DFT results

Calculations on bis(1-dimethylamino-2-methyl-2-propoxo)tin adsorbed on α-cristobalite SiO2(101) with 4.9 single silanols per nm² (coverage 0.61 per nm², intact) with r2SCAN+rVV10 (remark: partly dissociated, with a bond stretched by over 18%) yield a shortest hydrogen bond (O-H···O, from the surface's H to the acceptor) of 1.50 Å, a largest change in Sn-N bond length on adsorption of 1.969 Å, a largest change in Sn-O bond length on adsorption of 0.024 Å and a largest change in C-O bond length on adsorption of 0.021 Å.